First-principles data

Within DFT-r2SCAN, Bi2Fe4O9 (space group Pbam) is found to have an elongation ratio of the Wulff shape of 1.23, a flatness of the equilibrium crystal shape of 1.027, a weighted surface energy of the Wulff shape of 0.92 J/m2, a formation energy of a 5 nm nanoparticle of -1.454 eV/atom and a particle sphericity from the Wulff construction of 0.93.

Ba9In4 (space group I4/m) was studied in r²SCAN+rVV10, where its elongation ratio of the Wulff shape equals 1.01, its flatness of the equilibrium crystal shape equals 1, its weighted surface energy of the Wulff shape equals 0.52 J/m2, its formation energy of a 5 nm nanoparticle equals -0.227 eV/atom and its particle sphericity from the Wulff construction equals 0.97.

Within DFT-r2SCAN, Sc6FeTe2 (space group P-62m) is found to have an elongation ratio of the Wulff shape of 1.46, a flatness of the equilibrium crystal shape of 1, an area fraction of the dominant facet family in the Wulff shape of 62 %, a weighted surface energy of the Wulff shape of 0.927 J/m2, a formation energy of a 5 nm nanoparticle of -0.485 eV/atom and a particle sphericity from the Wulff construction of 0.91.

Within DFT-r2SCAN, La3Ge5 (space group Fdd2) is found to have an elongation ratio of the Wulff shape of 1.01, a flatness of the equilibrium crystal shape of 1.113, an area fraction of the dominant facet family in the Wulff shape of 32 %, a weighted surface energy of the Wulff shape of 0.81 J/m2, a formation energy of a 5 nm nanoparticle of -0.695 eV/atom and a particle sphericity from the Wulff construction of 0.95.

Within DFT-r2SCAN, Ba4Nb2O9 (space group P63/m) (remark: with most of the surface rearranged) is found to have an elongation ratio of the Wulff shape of 1, a flatness of the equilibrium crystal shape of 1.38, an area fraction of the dominant facet family in the Wulff shape of 62 %, a weighted surface energy of the Wulff shape of 0.744 J/m2, a formation energy of a 5 nm nanoparticle of -3.039 eV/atom and a particle sphericity from the Wulff construction of 0.93.

ZnGeTeO6 (space group P312) was studied in DFT-r2SCAN (remark: with most of the surface rearranged), where its elongation ratio of the Wulff shape equals 1, its flatness of the equilibrium crystal shape equals 2.16, its area fraction of the dominant facet family in the Wulff shape equals 37 %, its weighted surface energy of the Wulff shape equals 0.995 J/m2, its formation energy of a 5 nm nanoparticle equals -1.341 eV/atom and its particle sphericity from the Wulff construction equals 0.87.

Within DFT-r2SCAN, Gd2Co2GaC (space group Immm) is found to have an elongation ratio of the Wulff shape of 1.18, a flatness of the equilibrium crystal shape of 1.18, a weighted surface energy of the Wulff shape of 1.46 J/m2, a formation energy of a 5 nm nanoparticle of -0.166 eV/atom and a particle sphericity from the Wulff construction of 0.92.

Within r²SCAN+rVV10, Sb3Se2 (space group R-3m) is found to have an elongation ratio of the Wulff shape of 1.24, a flatness of the equilibrium crystal shape of 1, an area fraction of the dominant facet family in the Wulff shape of 56 %, a weighted surface energy of the Wulff shape of 0.26 J/m2, a formation energy of a 5 nm nanoparticle of -0.067 eV/atom and a particle sphericity from the Wulff construction of 0.92.

Within r²SCAN+rVV10, LuBeGe (space group P-6m2) is found to have an elongation ratio of the Wulff shape of 1, a flatness of the equilibrium crystal shape of 1.06, a weighted surface energy of the Wulff shape of 1.789 J/m2, a formation energy of a 5 nm nanoparticle of -0.470 eV/atom and a particle sphericity from the Wulff construction of 0.93.

Within r²SCAN+rVV10, CuInSnS4 (space group Imma) is found to have an elongation ratio of the Wulff shape of 1.07, a flatness of the equilibrium crystal shape of 1.009, an area fraction of the dominant facet family in the Wulff shape of 33 %, a weighted surface energy of the Wulff shape of 0.65 J/m2, a formation energy of a 5 nm nanoparticle of -0.509 eV/atom and a particle sphericity from the Wulff construction of 0.96.

Within r²SCAN+rVV10, Ga2SiTe (space group I-42d) is found to have an elongation ratio of the Wulff shape of 1.07, a flatness of the equilibrium crystal shape of 1, an area fraction of the dominant facet family in the Wulff shape of 35 %, a weighted surface energy of the Wulff shape of 0.85 J/m2, a formation energy of a 5 nm nanoparticle of -0.011 eV/atom and a particle sphericity from the Wulff construction of 0.97.

Within r²SCAN+rVV10, MgZn3S4 (space group P-43m) is found to have an elongation ratio of the Wulff shape of 1, a flatness of the equilibrium crystal shape of 1, an area fraction of the dominant facet family in the Wulff shape of 97 %, a weighted surface energy of the Wulff shape of 0.71 J/m2, a formation energy of a 5 nm nanoparticle of -1.010 eV/atom and a particle sphericity from the Wulff construction of 0.91.